Computed values

Ti3Tc in contact with HfO2; r2SCAN (remark: a learned potential made the glass; this method failed a lab check: effective work function on HfO₂); WF_eff 3.62 eV
Y3Ti in contact with Al2O3; r2SCAN (remark: a learned potential made the glass; this method failed a lab check: effective work function on HfO₂); WF_eff 3.40 eV
Al in contact with SiO2; r2SCAN (remark: a learned potential made the glass); WF_eff 3.90 eV; vacuum work function of the electrode cleaved from the insulator 4.12 eV; work of separation with slabs frozen at the interface geometry 0.913 J/m^2
Ti3Zr in contact with SiO2; r2SCAN (remark: a learned potential made the glass); WF_eff 3.75 eV; vacuum work function of the electrode cleaved from the insulator 3.44 eV; work of separation with slabs frozen at the interface geometry 3.68 J/m^2
AgCa in contact with ZrO2; r2SCAN (remark: a learned potential made the glass; this method failed a lab check: effective work function on HfO₂); WF_eff 3.56 eV
Sc3Ca in contact with Al2O3; r2SCAN (remark: a learned potential made the glass; this method failed a lab check: effective work function on HfO₂); WF_eff 3.41 eV
Al3Tl in contact with HfSiO4; r2SCAN (remark: a learned potential made the glass; this method failed a lab check: effective work function on HfO₂); WF_eff 3.90 eV
Rh3Bi in contact with SiO2; r2SCAN (remark: a learned potential made the glass); WF_eff 4.11 eV; vacuum work function of the electrode cleaved from the insulator 4.08 eV; work of separation with slabs frozen at the interface geometry 0.077 J/m^2
NiTc on amorphous Al2O3; r2SCAN (remark: a learned potential made the glass; this method failed a lab check: effective work function on HfO₂); WF_eff 4.34 eV
LaTc in contact with SiO2; r2SCAN (remark: a learned potential made the glass); WF_eff 3.02 eV; vacuum work function of the electrode cleaved from the insulator 2.67 eV; work of separation with slabs frozen at the interface geometry 2.15 J/m^2
Ta3Fe in contact with HfSiO4; r2SCAN (remark: a learned potential made the glass; this method failed a lab check: effective work function on HfO₂); WF_eff 3.90 eV
HfMn in contact with SiO2; r2SCAN (remark: a learned potential made the glass); WF_eff 3.67 eV; vacuum work function of the electrode cleaved from the insulator 3.39 eV; work of separation with slabs frozen at the interface geometry 2.39 J/m^2
Zr3Ir in contact with HfO2; r2SCAN (remark: a learned potential made the glass; this method failed a lab check: effective work function on HfO₂); WF_eff 3.52 eV
Be3Zn on amorphous HfO2; r2SCAN (remark: a learned potential made the glass; this method failed a lab check: effective work function on HfO₂); WF_eff 3.48 eV
CrPb in contact with Al2O3; r2SCAN (remark: a learned potential made the glass; this method failed a lab check: effective work function on HfO₂); WF_eff 4.32 eV
Hf3Ti in contact with HfO2; r2SCAN (remark: a learned potential made the glass; this method failed a lab check: effective work function on HfO₂); WF_eff 3.62 eV
AgTi in contact with Al2O3; r2SCAN (remark: a learned potential made the glass; this method failed a lab check: effective work function on HfO₂); WF_eff 3.81 eV
PtRe in contact with HfO2; r2SCAN (remark: a learned potential made the glass; this method failed a lab check: effective work function on HfO₂); WF_eff 4.49 eV
MoTa in contact with Al2O3; r2SCAN (remark: a learned potential made the glass; this method failed a lab check: effective work function on HfO₂); WF_eff 3.90 eV
V3Os in contact with Al2O3; r2SCAN (remark: a learned potential made the glass; this method failed a lab check: effective work function on HfO₂); WF_eff 4.07 eV
FeSi3 in contact with ZrO2; r2SCAN (remark: a learned potential made the glass; this method failed a lab check: effective work function on HfO₂); WF_eff 3.94 eV
FeHf in contact with SiO2; r2SCAN (remark: a learned potential made the glass); WF_eff 3.60 eV; vacuum work function of the electrode cleaved from the insulator 3.36 eV; work of separation with slabs frozen at the interface geometry 2.62 J/m^2
Ba in contact with Al2O3; r2SCAN (remark: a learned potential made the glass; this method failed a lab check: effective work function on HfO₂); WF_eff 3.35 eV
Pb3Mo in contact with Al2O3; r2SCAN (remark: a learned potential made the glass; this method failed a lab check: effective work function on HfO₂); WF_eff 4.06 eV
AuCu on amorphous ZrO2; r2SCAN (remark: a learned potential made the glass; this method failed a lab check: effective work function on HfO₂); WF_eff 4.44 eV
Ti3Al in contact with HfO2; r2SCAN (remark: a learned potential made the glass; this method failed a lab check: effective work function on HfO₂); WF_eff 3.52 eV
Pb3Ta in contact with Al2O3; r2SCAN (remark: a learned potential made the glass; this method failed a lab check: effective work function on HfO₂); WF_eff 4.19 eV
Zn3Nb on amorphous SiO2; r2SCAN (remark: a learned potential made the glass); WF_eff 3.86 eV; vacuum work function of the electrode cleaved from the insulator 4.19 eV; work of separation with slabs frozen at the interface geometry 0.217 J/m^2
Al3Ni in contact with ZrO2; r2SCAN (remark: a learned potential made the glass; this method failed a lab check: effective work function on HfO₂); WF_eff 3.65 eV
MnSi on amorphous ZrO2; r2SCAN (remark: a learned potential made the glass; this method failed a lab check: effective work function on HfO₂); WF_eff 4.07 eV
Bi3W in contact with SiO2; r2SCAN (remark: a learned potential made the glass); WF_eff 4.08 eV; vacuum work function of the electrode cleaved from the insulator 4.04 eV; work of separation with slabs frozen at the interface geometry 0.087 J/m^2
IrTa on amorphous HfSiO4; r2SCAN (remark: a learned potential made the glass; this method failed a lab check: effective work function on HfO₂); WF_eff 4.13 eV